Q: What does GGA-PBEsol give for an anatase cell of 8 TiO2 units in which antimony replaces 2 of the titanium atoms and nitrogen replaces 2 of the oxygen atoms (most favorable arrangement found, cell and ions relaxed, space group Pm, axes referred to ideal anatase, a ≤ b) (remark: not checked against measurements; functionals disagree on whether it's polar; the cell is polar, so this may be a frozen ferroelectric's response; includes local shifts around the defects)?
A: The ionic contribution to the polarization based on formal charges is 8.3 μC/cm2.

Q: What does GGA-PBEsol give for perovskite (SrTiO3)_8 containing 4 substitutional Ba at Sr positions (one quasi-random cell, (001) film clamped to the lattice of SrVO3, space group P42mc, pseudocubic axes a ≤ b) (remark: not checked against measurements; for one orientation of the dopants; the cell is polar, so this may be a frozen ferroelectric's response; omits the quantum motion that keeps real SrTiO3 non-polar; includes local shifts around the defects)?
A: The ionic contribution to the polarization based on formal charges is 41.5 μC/cm2.

Task: estimate the r2SCAN+rVV10 result for an anatase cell of 8 TiO2 units in which yttrium replaces 1 of the titanium atoms and chlorine replaces 1 of the oxygen atoms (most stable configuration found, fully relaxed cell, Cm symmetry, parent anatase axes a ≤ b) (remark: not checked against measurements; functionals give different space groups; the cell is polar, so this may be a frozen ferroelectric's response; includes local shifts around the defects).
Answer: ionic contribution to the polarization based on formal charges 7.2 μC/cm2

Task: estimate the GGA-PBEsol result for perovskite (SrTiO3)_4 containing 1 substitutional Ba at Sr positions (epitaxial (110) film, misfit strain +2%, Pm symmetry, a ≤ b in pseudocubic notation) (remark: not checked against measurements; for one orientation of the dopants; the cell is polar, so this may be a frozen ferroelectric's response; omits the quantum motion that keeps real SrTiO3 non-polar; includes local shifts around the defects).
Answer: ionic contribution to the polarization based on formal charges 25.7 μC/cm2

Q: What does DFT-LDA give for Al-doped rutile TiO2 with 2 Al replacing Ti and 1 O vacancy per 8 formula units ((110) film with in-plane lattice fixed to MoO2, most favorable arrangement found, P1 symmetry, a ≤ b in the ideal rutile frame) (remark: not checked against measurements; the cell is polar, so this may be a frozen ferroelectric's response; undoped rutile TiO2 comes out much too soft; includes local shifts around the defects)?
A: The ionic contribution to the polarization based on formal charges is 9.8 μC/cm2.

Q: What does r2SCAN+rVV10 give for perovskite (SrTiO3)_8 containing 4 substitutional Ba at Sr positions (one quasi-random cell, (001) film at +3% biaxial strain, space group Ama2, pseudocubic axes a ≤ b) (remark: not checked against measurements; for one orientation of the dopants; the cell is polar, so this may be a frozen ferroelectric's response; omits the quantum motion that keeps real SrTiO3 non-polar; includes local shifts around the defects)?
A: The ionic contribution to the polarization based on formal charges is 31.6 μC/cm2.

Q: What does GGA-PBEsol give for a (001)-oriented SrTiO3/BaTiO3 perovskite superlattice (2 and 2 cation planes in turn, stress-free, space group Cm, pseudocubic axes a ≤ b) (remark: not checked against measurements; the cell is polar, so this may be a frozen ferroelectric's response; its symmetry isn't settled; omits the quantum motion that keeps real SrTiO3 non-polar)?
A: The ionic contribution to the polarization based on formal charges is 19.4 μC/cm2.

Q: What does GGA-PBEsol give for Sc-doped rutile TiO2 with 1 Sc replacing Ti and 1 interstitial H per 16 formula units (lowest-energy config. found, stress = 0, SG P1, ideal rutile axes, a ≤ b) (remark: not checked against measurements; the rutile cell can't hold a distortion that may lower it; functionals disagree on how polar it is; the cell is polar, so this may be a frozen ferroelectric's response; undoped rutile TiO2 comes out much too soft; includes local shifts around the defects)?
A: The ionic contribution to the polarization based on formal charges is 7.8 μC/cm2.